Computed values

## MoF4 adsorbed on Mo(321)
optB88-vdW//rev-vdW-DF2 results
remark: the same calculation in rev-vdW-DF2 missed its lab check; some starts fell apart, so it may be short-lived
adsorption energy E_ads (negative = bound): -5.25 eV
formation energy referenced to solid Mo and gas-phase HF and H₂: -5.27 eV

## perovskite SrTiO3 with 1 Mg for Ti and 1 O vacancy in 8 formula units, lowest arrangement found, stress-free, space group P1, pseudocubic axes a ≤ b ≤ c, single domain at 0 K and fixed strain
DFT (PBEsol) results
remark: the same calculation in r2SCAN+rVV10 missed its lab check; a very soft mode makes the permittivity uncertain along one axis; functionals disagree over twofold along one direction; the cell is polar, so this may be a frozen ferroelectric's response; omits the quantum motion that keeps real SrTiO3 non-polar
smallest principal component of the static permittivity tensor: 193
median eigenvalue of the static permittivity tensor εs: 237
highest principal value of the static permittivity tensor: 1090

## amorphous phase of In-Ga-Zn-O with 4:2:3 cation stoichiometry, O atom (bonded to 3 In and 1 Zn; 2.76 Å from the defect) at interstitial H (charge -1; as H on metal; nearest metals Zn at 1.7 Å, Zn at 1.8 Å, In at 2.4 Å, In at 3.2 Å and Ga at 3.2 Å)
DFT (r2SCAN) results
remark: such values missed their lab check; a learned potential made the glass; usually not the lowest form at this charge; includes a lasting rearrangement of the glass
NQCC C_Q for ¹⁷O: 2.11 MHz
EFG asymmetry parameter η: 0.68

## CoI₂ + I⁺ + 2e⁻ channel in the electron ionization of gas-phase CoI₃
PBE0-D3(BJ)//ωB97X-D3(BJ) results
remark: not checked against measurements; includes a large, rough spin-orbit shift
thermochemical onset at 0 K: 11.38 eV

## C(CC)CHCHC(CO)CHCH ring adsorbed on Ru(10-11)
rev-vdW-DF2 results
d_min(C–Ru), adsorbate C to surface Ru: 2.03 Å
d_min(O–Ru), adsorbate O to surface Ru: 2.13 Å
maximum C-C bond length within the adsorbate: 1.47 Å
C–O bond distance in the adsorbate: 1.36 Å

## Ba-substituted m-phase ZrO₂ (P21/c) with a Ba cation fraction of 3.12% and a compensating O-vacancy fraction of 1.56%, fully relaxed, single Zr₃₁BaO₆₃ SQS
DFT-LDA results
εr^S (static, mean): 19.8
lowest principal clamped static permittivity ε^S: 16.3
intermediate principal static dielectric constant at constant strain: 21.0
largest principal low-frequency dielectric constant, clamped (fixed strain): 22.1

## an In dangling bond (backed by two P and one O) near the interface of HfO2 on In-terminated InP(001), 0.9 Å into the InP from interface 2, the lower cation-terminated (001) face of InP against HfO2, total charge +1, reaction: In-H + H in a bond of the channel → bare In + H2
DFT (r2SCAN) results
remark: one path at one site in one model; the bonds that change differ from those named; the products have a lower arrangement; not checked against measurements
final-state energy relative to the isolated neutral dangling bond, gas-phase H₂ and a hole at the InP VBM: -1.15 eV

## OH-terminated α-cristobalite SiO₂(101) bearing 4.9 single Si–OH groups per square nanometer, C atom (in C6H17N3Sn; bonded to 3 H and N; one of 5 alike) of the adsorbed product of the step O-Sn(NMe2)3* + H → O-Sn(NMe2)2(NMeCH2)* + H2 (earlier: Sn(NMe2)4 binds at O-H and loses NMe2 as HNMe2), surface coverage 0.61 nm⁻²
r²SCAN on r²SCAN+rVV10 geometries results
remark: the product may have lower forms
ground-state Bader charge of C: 0.33 e
Bader charge on core-ionised C, counting the hole's positive charge: -0.79 e
change in adsorbate Bader electron population from the ground state to the core-hole state (overestimates electron transfer): 0.08
spread of the C 1s initial-state shifts across like atoms (highest minus lowest): 0.38 eV

## GaN, nickel interstitial defect, orientation-averaged, defect charge +2, spin moment 2 μB, neglecting scattering by free electrons and holes
r²SCAN + T-matrix and Boltzmann transport results
remark: this method missed its lab check on dopants that give free carriers; the defect's scattering is probably a little low; leaves out scattering by the defect's spin or reorientation
defect density required to reduce the lattice thermal conductivity by 10% at 300 K: 6.1e+18 cm⁻³
defect density required to reduce the lattice thermal conductivity by 50% at 300 K: 9.6e+19 cm⁻³

## the gas-phase protolysis Co(acac)2 + HCOOH → Co(HCOO)(acac) + Hacac, Hacac: acetylacetone (enol), acac: acetylacetonate
ωB97M-V//ωB97X-D3(BJ) results
Eckart-barrier tunneling enhancement factor at the highest saddle point at 100 °C: 1
Eckart-barrier tunneling enhancement factor at the highest saddle point at 200 °C: 1
Eckart-barrier tunneling enhancement factor at the highest saddle point at 300 °C: 1
Eckart-barrier tunneling enhancement factor at the highest saddle point at 400 °C: 1

## ordered Hf₀.₅Zr₀.₅O₂ [Pc], substitutional gallium on the hafnium site, polar orthorhombic phase, Hf and Zr in alternate (001) planes, charge 0, spin 1/2, about C1 symmetry, nucleus: O with 1 Ga at 2.03 Å, 1 Hf at 2.36 Å and 1 Zr at 2.36 Å, with the most spin
r²SCAN on HSE06 geometries results
remark: a lower, rearranged state exists; in a test radical the isotropic part was over 25% off the all-electron value
¹⁷O isotropic hyperfine coupling constant: -92.4 MHz
A_dip(¹⁷O) (A∥ = A_iso + 2A_dip): -112 MHz

## e + Ti(O)H → H + TiO+ + 2e (dissociative ionization, gas phase)
PBE0-D3(BJ)//ωB97X-D3(BJ) results
remark: not checked against measurements
thermochemical onset at 0 K: 9.34 eV

## the gas-phase reaction ZnMe(SH) → ZnMe + SH
a collision-limit estimate on r²SCAN-D4//PBE0-D3(BJ) results
remark: not checked against measurements
common logarithm of an upper bound on the high-pressure-limit rate constant in s⁻¹ at 200 °C: -22.8
common logarithm of an upper bound on the high-pressure-limit rate constant in s⁻¹ at 300 °C: -15.9
common logarithm of an upper bound on the high-pressure-limit rate constant in s⁻¹ at 400 °C: -11.1

## AlN [P6₃mc], knocked-on nitrogen atom, hexagonal wurtzite lattice, struck atom bound to 4 aluminum atoms, cell of 192 atoms at 0 K, a single 20.6 eV recoil in the [-1 0.57 0.43 0.55] direction, 33° from heading straight for a bonded atom, initial line of flight missing the aluminum atom 1.6 Å ahead by 1.0 Å
PBEsol on r²SCAN geometries results
remark: not checked against measurements
stored energy E_stored of the displacement damage after structural relaxation: 8.81 eV

## gas-phase reaction SnMe3(NHEt) → SnHMe3 + HN=CHMe
ωB97M(2)//PBE0-D3(BJ) results
remark: not checked against measurements
ΔrH(298 K): 87.2 kJ/mol

## W [Im-3m], jump of one solute Ta atom into a neighboring W vacancy, 2.74 Å jump with fractional vector 0.5, 0.5, 0.5
DFT (PBEsol) results
remark: not checked against measurements
saddle-point energy relative to the initial state: 1.60 eV